Task: estimate the LDA result for LiPbBi in F4̄3m.
Answer: min. optical phonon freq. at Γ (imag. as negative) 90.73 cm^-1

Task: estimate the PET-OMAD-S (machine-learned potential) result for Sr2TiSnO6 in P4/mmm (remark: without LO-TO splitting).
Answer: highest phonon wavenumber at q = 0 (without LO–TO splitting) 793 cm^-1

Task: estimate the SevenNet-l3i5 (machine-learned potential) result for SrTaNb₂O₆ in Amm2 (-1.6% uniaxial strain along [001]).
Answer: average volume per atom 13.1 Å^3/atom

Q: What does LAK give for Cr₃ReSi₄ in R3?
A: The mean density of states in a window of roughly ±0.2 eV centred on EF is 0.477 states/eV per atom and the DOS spin polarization near EF is 32.76 %.

Q: What does PBEsol+D3(BJ) give for antiperovskite Na₃OCl (+2% biaxial strain in the (111) plane)?
A: The calculated bandgap energy is 2.10 eV.

Task: estimate the r2SCAN result for MoP in P6₃/mmc (+3% biaxial strain in the (0001) plane).
Answer: min. optical phonon freq. at Γ (imag. as negative) 164.7 cm^-1

Q: What does r2SCAN give for ordered In₀.₆₂₅Al₀.₂₅Ga₀.₁₂₅Se in C2?
A: The average distance from the Se site to its first coordination shell is 2.620 angstrom.

Q: What does SevenNet-l3i5 (machine-learned potential) give for Bi₂YLuO₆ in P3m1?
A: The GH is 33.09 GPa, the Young's modulus (Voigt–Reuss–Hill average) is 91.19 GPa, the elastic stiffness c11 is 186.8 GPa, the elastic stiffness c12 is 122.4 GPa, the elastic stiffness c13 is 89.30 GPa and the elastic stiffness c33 is 159.1 GPa.

Task: estimate the TPSS result for LaScO3 in P3m1.
Answer: harmonic average of the effective mass of holes over crystal directions 1.910 mₑ

Q: What does SevenNet-0 (machine-learned potential) give for SnZrTi₂O₈ in Pmm2?
A: The average volume per atom is 11.1 Å^3/atom.

Task: estimate the PBE result for Ca₂ZrSnO₆ in Pmm2.
Answer: calculated bandgap energy 2.43 eV

Q: What does LAK give for ordered GdGa₀.₅Al₀.₅O₃ in Cm?
A: The total magnetic moment per atom is 1.40 μB/atom.

Q: What does LDA give for a sheet of Mn2AsPS6 (+6% biaxial strain in its plane) (remark: doubtful)?
A: The ionization potential is 5.91 eV.

Q: What does PBE give for Mg2HgZnO4 in P4mm?
A: The lattice parameter along the a axis is 2.989 angstrom, the cell parameter along the c axis is 10.60 angstrom, the ρ is 6.640 g/cm³, the average nearest-neighbor distance is 2.070 angstrom, the minimum first-shell coordination distance d_min of Mg is 2.009 angstrom and the longest Mg bond length in the first coordination shell is 2.145 angstrom.

Q: What does PBE give for Sn₂GeTe₃ in P3̄m1?
A: The average volume per atom is 31.4 Å^3/atom.

Q: What does PET-MAD-S 1.6 (machine-learned potential) give for a sheet of In2SbAsSe3Te3?
A: The enthalpy of formation is -0.27 eV atom⁻¹.